Calculated properties

We ran r²SCAN, of the electrons alone, at long wavelengths on MgRb₂GeCl₆ (space group R-3, #148) and found that its double refraction is 0.007 and its n is 1.803.
When Na₂CsP (space group Fm-3m, #225) is calculated with r²SCAN, of the electrons alone, at long wavelengths, the double refraction is 0.000 and the n is 2.577.
We ran r²SCAN, of the electrons alone on TlBa₂NaPo₄ (space group I-42m, #121) and found that its double refraction is 0.014 and its n is 3.276.
We ran r²SCAN, of the electrons alone on Pt₂RbSe₃ (space group R-3m, #166) and found that its double refraction is 1.189 and its n is 2.944.